* Zn2GaSbN4 (space group Pc): r2SCAN meta-GGA total magnetic moment per atom 0.00 Bohr magnetons per atom
* cubic Cs2MnVBr6 (space group Fm-3m): r2SCAN+U+rVV10 total magnetic moment per atom 0.80 Bohr magnetons per atom
* rhombohedral Ni4P3S5 (space group R3): r2SCAN meta-GGA total magnetic moment per atom 0.09 Bohr magnetons per atom
* rhombohedral TlSbS2 (space group R-3m): r2SCAN+rVV10 total magnetic moment per atom 0.00 Bohr magnetons per atom
* tetragonal Cu3Ga3SiSe8 (space group P-4): r2SCAN meta-GGA total magnetic moment per atom 0.00 Bohr magnetons per atom
* cubic LiNiGa2 (space group Fm-3m): r2SCAN meta-GGA total magnetic moment per atom 0.00 Bohr magnetons per atom
* hexagonal KScCl3 (space group P63/mmc): r2SCAN+rVV10 total magnetic moment per atom 0.04 Bohr magnetons per atom
* cubic ordered LiIn0.5Ga0.5 (space group F-43m): r2SCAN meta-GGA total magnetic moment per atom 0.00 Bohr magnetons per atom